PBE+U predicts that KMgVF6 (Imma, #74) has a net magnetic moment of 0.22 μB per atom.
DFT-PBE predicts that CdGeAs2 (cadmium germanium diarsenide) (Amm2, #38) ((001) plane strained biaxially by -1%) has a longest distance from Ge to its first shell of neighbours of 2.698 Å and a strain normal to the (001) plane of 1.238 %.
rigid-ion Morse (force field) predicts that anatase-type ZrO2 (I41/amd) has an energy relative to the C2/m structure of -102.1 meV/atom.
DFT (LDA) gives Al2B4N3As3 (Amm2, #38) (remark: doubtful: the gap is so narrow that the bands may be inverted) a hole mass (harmonic mean over directions) of 0.488 m_e.